Computed values

[r²SCAN] LaTmMn2C2 (space group P-4m2) (remark: 4f moments left out): total magnetic moment per atom = 0.0 μ_B/atom
[r²SCAN] orthorhombic gallium(II) oxide (GaO) (space group No. 61): total magnetic moment per atom = 0.0 μ_B/atom
[r²SCAN+U] trigonal B2O8Si2V (space group No. 147): total magnetic moment per atom = 0.0 μ_B/atom
[r²SCAN] KNa13LaTcSi4O20 (space group P1): total magnetic moment per atom = 0.0 μ_B/atom
[r²SCAN] orthorhombic BaFeTe3 (space group No. 29): total magnetic moment per atom = 0.0 μ_B/atom
[r²SCAN] LiTcN2 (space group R3m): total magnetic moment per atom = 0.0 μ_B/atom
[r²SCAN+U+rVV10] monoclinic F7FeZr (space group No. 4): total magnetic moment per atom = 0.0 μ_B/atom
[HSE06] tetragonal As2Mn2O5Sc2Sr3 (space group No. 139): total magnetic moment per atom = 0.0 μ_B/atom
[r²SCAN+rVV10] monoclinic Nb2S2Se (space group No. 5): total magnetic moment per atom = 0.0 μ_B/atom
[r²SCAN] Mn3TiN3 (space group P4/mmm) (remark: the magnetic order is undecided): total magnetic moment per atom = 0.0 μ_B/atom
[r²SCAN] cubic CMgNi3 (space group No. 221) (remark: the magnetic order is undecided): total magnetic moment per atom = 0.1 μ_B/atom
[r²SCAN+rVV10] monoclinic Mg2MoSe6Sn (space group No. 11): total magnetic moment per atom = 0.0 μ_B/atom
[r²SCAN] hexagonal B4TaTi (space group No. 191): total magnetic moment per atom = 0.0 μ_B/atom
[HSE06] tetragonal As4CdSi2Zn (space group No. 82): total magnetic moment per atom = 0.0 μ_B/atom
[r²SCAN+rVV10] triclinic BeGe2P2 (space group No. 1): total magnetic moment per atom = 0.0 μ_B/atom
[r²SCAN+U] triclinic B2FeO6Ti (space group No. 2) (remark: the magnetic order is undecided): total magnetic moment per atom = 0.4 μ_B/atom
[r²SCAN] triclinic Ba3Gd3NaPtSr6Te12 (space group No. 1) (remark: the magnetic order is undecided): total magnetic moment per atom = 0.9 μ_B/atom
[r²SCANh] monoclinic FeMnO3 (space group No. 9) (remark: the magnetic order is undecided): total magnetic moment per atom = 0.0 μ_B/atom
[r²SCAN] orthorhombic CuFeO5V (space group No. 62): total magnetic moment per atom = 0.0 μ_B/atom
[r²SCAN+rVV10] orthorhombic GeS5Sc2 (space group No. 59): total magnetic moment per atom = 0.0 μ_B/atom
[r²SCAN] V4CrB4 (space group I4/mmm): total magnetic moment per atom = 0.0 μ_B/atom
[r²SCAN] orthorhombic Sc2TcZr (space group No. 63): total magnetic moment per atom = 0.0 μ_B/atom
[r²SCAN+U] monoclinic Fe3MgO4 (space group No. 10): total magnetic moment per atom = 0.0 μ_B/atom
[r²SCAN] orthorhombic B2O5Si (space group No. 55): total magnetic moment per atom = 0.0 μ_B/atom
[r²SCAN] Sr5CoP4 (space group P-4m2): total magnetic moment per atom = 0.0 μ_B/atom
[r²SCAN+rVV10] orthorhombic Mn3S5Zr (space group No. 63): total magnetic moment per atom = 0.0 μ_B/atom
[r²SCAN] trigonal CaF6Hg2 (space group No. 162): total magnetic moment per atom = 0.0 μ_B/atom
[r²SCAN] monoclinic MnNiSc6 (space group No. 11): total magnetic moment per atom = 0.0 μ_B/atom
[r²SCAN] orthorhombic BCCr2 (space group No. 63): total magnetic moment per atom = 0.0 μ_B/atom
[r²SCAN] triclinic CrCu3W2 (space group No. 1): total magnetic moment per atom = 0.0 μ_B/atom
[r²SCAN+U] monoclinic O6TiV2 (space group No. 12): total magnetic moment per atom = 0.0 μ_B/atom
[r²SCAN] monoclinic CoFe5GeP2 (space group No. 6) (remark: the magnetic order is undecided): total magnetic moment per atom = 1.3 μ_B/atom